Computed values

Q: What does ωB97M-V/C-PCM//B3LYP-D4 give for Y-O bond breaking by HF(aq) plus H3O⁺(aq) in Y2O3 modeled as an YCl2(H2O)-OY(OH)2(H2O) cluster (3 extra explicit H2O, [preassociated etchant] = 1 M, via initial coordination of the entering group to the metal) (remark: this method missed its lab check; the change with temperature is unreliable; the metal has fewer neighbors than in many solids, so may react far more easily than its film; the metal may hold too few waters; ωB97M-V's barriers on metals are below measured ones; forms with a further bridge, which can be much lower, were left out)?
A: The base-10 logarithm of the per-bond Eyring rate in s⁻¹ at 80 °C and a pre-associated etchant concentration of 1 mol L⁻¹ is 1.9.

Q: What does r2SCAN-D4/SMD//B3LYP-D4 give for Ga–O scission by HF(aq) in a cluster model of In, Ga, Zn or Sn oxide such as IGZO or ITO (Ga(OH)2(H2O)–OSn(OH)3) (3 additional explicit water molecules, 1 M etchant, pathway in which the metal first binds the incoming group) (remark: this method missed its lab check; the change with temperature is unreliable; the metal has fewer neighbors than in many solids, so may react far more easily than its film; the metal may hold too few waters; ωB97M-V's barriers on metals are below measured ones; forms with a further bridge, which can be much lower, were left out)?
A: The log10 of the per-bond transition state theory rate in s⁻¹ at 80 °C in 1 M etchant is 6.0.